Simulation summary

hybrid DFT (HSE06) gives the (Ge_Si + F_O) complex in alpha-quartz SiO2 (charge 0, spin 1/2, about C1 symmetry, nucleus: O with 1 Si at 1.60 Å and 1 Ge at 1.75 Å, 1.75 Å from the atom with the most spin) an isotropic hyperfine parameter a for ¹⁷O of -78.7 MHz, an anisotropic ¹⁷O hyperfine coupling constant b (A∥ = a + 2b) of -17.5 MHz, an eQV_zz/h at the ¹⁷O nucleus of -6.21 MHz, a quadrupolar asymmetry parameter ηQ of 0.31, a site spin magnetisation (Voronoi-cell integration) of 0.102 electrons and an atomic s spin population ρs (PAW sphere) of 0.009 electrons.
hybrid DFT (HSE06) predicts that Al on Hf's site next to N on O's site in monoclinic HfO2 [P21/c] (charge +1, spin 1/2, on the O site with 3 Hf at a mean 2.08 Å, about C1 symmetry, nucleus: O with 1 N at 1.37 Å and 2 Hf at 2.06 to 2.18 Å, 1.37 Å from the atom with the most spin) (remark: this charge is never the stable one) has an isotropic hyperfine parameter a for ¹⁷O of -18.3 MHz, an anisotropic ¹⁷O hyperfine coupling constant b (A∥ = a + 2b) of -30.4 MHz, an eQV_zz/h at the ¹⁷O nucleus of -10.8 MHz, a quadrupolar asymmetry parameter ηQ of 0.11, a site spin magnetisation (Voronoi-cell integration) of 0.166 electrons and an atomic s spin population ρs (PAW sphere) of 0.003 electrons.